DFT results

r2SCAN+rVV10 shifted to the HSE06 gap gives Au₂InAlTe₄ in I-4, tetragonal a static index of refraction (electronic only) of 3.40, a high-frequency dielectric constant of 11.5, a real part of the complex refractive index at 589 nm of 4.32, a Δn (long-wavelength limit) of 0.015, a Δn at 589 nm of 0.270 and a direct-transition absorption onset at α = 1 × 10⁴ cm⁻¹ of 0.72 eV.